Calculated properties

## single SnSe sheet adopting the SnS crystal structure, at -2% strain along the armchair axis with the other axis held, in a form with no polar shift, on the polar form's lattice
PBEsol results
remark: not checked against measurements; it has no polar well
energy relative to the polar form: 0.00 meV per 4-atom cell

## an SnS-type monolayer of GeS, at -2% strain along the armchair axis with the other axis held, in a form with the polar displacement turned along the zigzag axis, on the polar form's lattice
LDA results
remark: not checked against measurements
energy relative to the polar form: 39.83 meV per 4-atom cell

## an SnS-type monolayer of GeSe, at +2% biaxial strain, in a form with the cell's two metals shifted opposite ways, on the polar form's lattice
PBEsol results
remark: not checked against measurements
energy relative to the polar form: 62.50 meV per 4-atom cell

## single-layer SnS with the SnS structure, in a form with the polar displacement turned along the zigzag axis, on the polar form's lattice
PBEsol results
remark: not checked against measurements
energy relative to the polar form: 1.85 meV per 4-atom cell